Simulation summary

Within HSE06 on r2SCAN geometries, an In atom (bonded to 6 O; 3.45 Å from the defect) at an O vacancy holding one H (charge -1; as H on metal; the missing O was bonded to 2 In and 2 Zn; nearest metals In at 1.7 Å, Zn at 1.8 Å, In at 2.1 Å, Zn at 2.3 Å and Ga at 3.4 Å) in reduced-density amorphous InGaZnO<sub>4</sub> (ρ = 5.24 g cm⁻³) (remark: such values missed their lab check, which had only other elements; a learned potential made the glass; it may ionize in a larger cell; metals trap two of the electrons, and in HSE06 such forms are almost never as stable as charge +1; the sign means little, as η is near 1) is found to have a QCC C_Q for In-115 of 106 MHz.